Computed values

TaPt4 [I4/m]; HSE06 hybrid DFT; mean density of states in a window of roughly ±0.2 eV centred on EF 0.750 states/eV per atom